Computed values

When the reaction O-H* + AlMe2(OiPr) → O-AlMe2* + iPrOH (AlMe2(OiPr) = isopropoxodimethylaluminium) at a full inhibitor layer of aniline (bound by aniline + OH* → C6H6N* + H2O; 4.5 per nm²) on a-Al₂O₃ (7.2 OH/nm²) (surface cell area 1.11 nm²) is calculated with rev-vdW-DF2//r2SCAN+rVV10 (remark: not checked against measurements; a higher saddle may lie on the way; one patch of a glass that a learned potential made; the slab has a lower form), the apparent barrier (transition state vs. separated reactants) is 2.60 eV, the activation barrier relative to the adsorbed state is 3.06 eV and the transition-state destabilization by the inhibitor (positive if raised), inhibited minus uninhibited surface at their respective best sites is 4.75 eV.
When the reaction N-H* + Ru(tmm)(CO)3 → N-Ru(CO)3(tmm·H)* (Ru(tmm)(CO)3 = tricarbonyl(trimethylenemethane)ruthenium) at a full inhibitor layer of acetylacetone (enol) (bound by Hacac + NH2* → C5H7O2* + NH3; 3.4 per nm²) on amorphous Si₃N₄ surface with 4.3 NH₂ nm⁻² and 4.3 NH nm⁻² (surface cell area 1.16 nm²) is calculated with HSE06-D3(BJ)//r2SCAN+rVV10 (remark: not checked against measurements; from a constrained structure, not a true saddle; its edge-sharing tetrahedra may be unusually reactive; one patch of a glass that a learned potential made; the slab has a lower form), the apparent barrier (transition state vs. separated reactants) is 3.72 eV, the activation barrier relative to the adsorbed state is 4.22 eV and the transition-state destabilization by the inhibitor (positive if raised), inhibited minus uninhibited surface at their respective best sites is 3.37 eV.